gaseous TiMeCl, name: chloro(methyl)titanium; binary-encounter-Bethe (BEB) theory on Hartree-Fock orbitals with an ωB97M-V threshold (remark: not checked against measurements; Hartree-Fock's electronic state may differ from DFT's); k_ion (Maxwellian electrons, kBT = 2 eV): 4.3e-16 m³/s; k_ion (Maxwellian electrons, kBT = 3 eV): 2.9e-15 m³/s; k_ion (Maxwellian electrons, kBT = 5 eV): 1.7e-14 m³/s; k_ion (Maxwellian electrons, kBT = 10 eV): 7.9e-14 m³/s